{"compound": "o-ZrO2 (Pca2₁, polar)", "system": "(001) film, -2% biaxial strain, lowest-barrier unconstrained switching path found, 32 f.u.", "method": "r2SCAN", "remark": "not checked against measurements; the path passes a structure below both polar states", "ferroelectric switching barrier [meV per formula unit]": 27.8}
{"compound": "amorphous 3:1:2 indium-gallium-zinc oxide", "system": "Zn atom (bonded to 4 O; 2.43 Å from the defect) at interstitial H (charge -1; as H on metal; nearest metals In at 1.7 Å, Zn at 2.4 Å, Zn at 2.4 Å, Zn at 2.5 Å and In at 2.8 Å)", "method": "r2SCAN", "remark": "not checked against measurements; a learned potential made the glass; usually not the lowest form at this charge; without the cell's charged background, about 0.2 eV higher per unit of positive charge; with the core hole its sign may differ", "initial-state Zn 1s core-level binding energy shift relative to the Zn average in the defect-free film [eV]": -0.28, "change in the atom's initial-state Zn 1s binding energy on introducing the defect [eV]": -0.20}